First-principles data

At the PBEsol level, Mg$_{2}$BeCdS$_{4}$ in R3m, rhombohedral (remark: without LO-TO splitting) shows a highest optical phonon frequency at Γ of 620 cm-1.
At the mBEEF level, LiAuH2 in R-3m (+1.5% uniaxial strain along [0001]) shows a calculated band gap of 0.67 eV.
According to HSE06, Zn$_{3}$RhGa$_{2}$ in Immm, orthorhombic has a calculated band gap of 0.00 eV.
According to r2SCAN, ordered AgAlSe$_{0.5}$S$_{1.5}$ in C2, monoclinic has a v$_{t}$ (polycrystal) of 2.150 km/s and a θ$_{D}$ from elastic constants of 257.7 K.
At the PBEsol level, ordered Ta$_{0.25}$Nb$_{0.75}$As$_{0.25}$Sb$_{0.75}$ in Pmm2, orthorhombic shows a min. optical phonon freq. at Γ (imag. as negative) of 54.53 cm-1.
According to r²SCAN50, CsAlSeS in Ama2, orthorhombic has a mean atomic volume of 35.9 Å³/atom.
According to r2SCAN, LuNbAl$_{4}$ in F$\bar{4}$3m, cubic has a mass density of 6.025 g/cc, a mean nearest-neighbor separation of 2.782 Å, an a of 7.455 Å and a mean Lu-site bond distance (CN = 16) of 3.126 Å.
At the PBEsol level, CuAlTe2 in I-42d shows a mean atomic volume of 26.8 Å³/atom.